Calculated properties

orthorhombic Ti3B4 [Immm, #71] (structure optimized with r2SCAN, axes chosen so that c > b > a) was studied in LAK, where its Sharvin conductance per unit area through the (001) plane equals 0.394 ×10¹⁵ S/m², its Sharvin conductance per unit area through the (100) plane equals 0.716 ×10¹⁵ S/m², its Sharvin conductance per unit area through the (010) plane equals 0.414 ×10¹⁵ S/m², its Sharvin conductance per unit area through the (110) plane equals 0.610 ×10¹⁵ S/m², its Sharvin conductance per unit area through the (101) plane equals 0.705 ×10¹⁵ S/m² and its Sharvin conductance per unit area through the (011) plane equals 0.417 ×10¹⁵ S/m².

Within DFT (r2SCAN), LuNiBC [P4/nmm] (r2SCAN structure) is found to have a Sharvin conductance per unit area through the (001) plane of 0.346 ×10¹⁵ S/m², a Sharvin conductance per unit area through the (100) plane of 0.287 ×10¹⁵ S/m², a Sharvin conductance per unit area through the (110) plane of 0.311 ×10¹⁵ S/m², a Sharvin conductance per unit area through the (101) plane of 0.304 ×10¹⁵ S/m² and a Sharvin conductance per unit area through the (111) plane of 0.316 ×10¹⁵ S/m².

Within DFT (r2SCAN), trigonal Li7Pb2 [P-3m1, #164] (r²SCAN geometry) is found to have a Sharvin conductance per unit area through the (0001) plane of 0.221 ×10¹⁵ S/m², a Sharvin conductance per unit area through the (10-10) plane of 0.346 ×10¹⁵ S/m², a Sharvin conductance per unit area through the (11-20) plane of 0.342 ×10¹⁵ S/m² and a Sharvin conductance per unit area through the (10-11) plane of 0.328 ×10¹⁵ S/m².

orthorhombic Ba2MgIr4Ge4 [Cmcm, #63] (after r2SCAN structural relaxation, unit cell with b < a < c) was studied in DFT (r2SCAN), where its Sharvin conductance per unit area through the (111) plane equals 0.191 ×10¹⁵ S/m².

Within r2SCAN+SOC, tetragonal CaAg2Ge2 [I4/mmm, #139] (remark: not checked against measurements) is found to have a Sharvin conductance per unit area through the (001) plane of 0.560 ×10¹⁵ S/m², a Sharvin conductance per unit area through the (100) plane of 0.423 ×10¹⁵ S/m², a Sharvin conductance per unit area through the (110) plane of 0.442 ×10¹⁵ S/m², a Sharvin conductance per unit area through the (101) plane of 0.451 ×10¹⁵ S/m², a Sharvin conductance per unit area through the (111) plane of 0.446 ×10¹⁵ S/m² and a mean ballistic G/A, averaged over all planes of 0.480 ×10¹⁵ S/m².

rhombohedral Ca2Pd3Ge [R-3m, #166] (r²SCAN geometry) was studied in LAK, where its Sharvin conductance per unit area through the (0001) plane equals 0.372 ×10¹⁵ S/m², its Sharvin conductance per unit area through the (10-10) plane equals 0.250 ×10¹⁵ S/m², its Sharvin conductance per unit area through the (11-20) plane equals 0.251 ×10¹⁵ S/m² and its Sharvin conductance per unit area through the (10-11) plane equals 0.265 ×10¹⁵ S/m².

Within DFT (PBEsol), tetragonal LiRh2Si2 [P4/mbm, #127] (r²SCAN geometry) is found to have a Sharvin conductance per unit area through the (001) plane of 0.439 ×10¹⁵ S/m², a Sharvin conductance per unit area through the (100) plane of 0.403 ×10¹⁵ S/m², a Sharvin conductance per unit area through the (110) plane of 0.395 ×10¹⁵ S/m², a Sharvin conductance per unit area through the (101) plane of 0.427 ×10¹⁵ S/m² and a Sharvin conductance per unit area through the (111) plane of 0.415 ×10¹⁵ S/m².

orthorhombic TiNiSi [Pnma] (r2SCAN structure, axes b < a < c) was studied in DFT (r2SCAN), where its Sharvin conductance per unit area through the (001) plane equals 0.0606 ×10¹⁵ S/m², its Sharvin conductance per unit area through the (100) plane equals 0.0574 ×10¹⁵ S/m², its Sharvin conductance per unit area through the (010) plane equals 0.0809 ×10¹⁵ S/m², its Sharvin conductance per unit area through the (110) plane equals 0.0772 ×10¹⁵ S/m², its Sharvin conductance per unit area through the (101) plane equals 0.0586 ×10¹⁵ S/m² and its Sharvin conductance per unit area through the (011) plane equals 0.0780 ×10¹⁵ S/m².

orthorhombic CoSb2 [Pnnm, #58] (r²SCAN geometry, c < a < b setting) was studied in DFT (r2SCAN), where its Sharvin conductance per unit area through the (111) plane equals 0.360 ×10¹⁵ S/m².

bcc Na (r²SCAN geometry) was studied in DFT (r2SCAN), where its Sharvin conductance per unit area through the (001) plane equals 0.525 ×10¹⁵ S/m², its Sharvin conductance per unit area through the (110) plane equals 0.525 ×10¹⁵ S/m² and its Sharvin conductance per unit area through the (111) plane equals 0.526 ×10¹⁵ S/m².

Within r2SCAN+SOC, orthorhombic HfCoAs [Pnma, #62] (after r2SCAN structural relaxation, unit cell with b < a < c) (remark: its Fermi surface is small, so slight doping could change this greatly) is found to have a Sharvin conductance per unit area through the (111) plane of 0.0420 ×10¹⁵ S/m².

Within DFT (r2SCAN), orthorhombic Re3Ge7 [Cmcm, #63] (structure optimized with r2SCAN, axes chosen so that c > b > a) is found to have a Sharvin conductance per unit area through the (111) plane of 0.149 ×10¹⁵ S/m².